First-principles data

Compound	Symmetry	Method	Result
Hf$_{2}$Ra$_{3}$Se$_{7}$	#139	r2SCAN+rVV10	average net Bader charge per Ra atom 1.54 e; average net Bader charge per Hf atom 2.11 e; average net Bader charge per Se atom -1.26 e
CaGe$_{2}$As$_{2}$	#105	r2SCAN meta-GGA	average net Bader charge per Ca atom 1.50 e; average net Bader charge per Ge atom 0.22 e; average net Bader charge per As atom -0.97 e